crystal, system, functional, remark, "E_seg (best site, relative to the matching site in bulk NiAl, negative if bound) [eV]"
interstitial H at the Σ7 (321)[-111] symmetric tilt grain boundary in CsCl-type NiAl, solute coverage of 1.09 nm⁻², RPBE, not checked against measurements, -0.47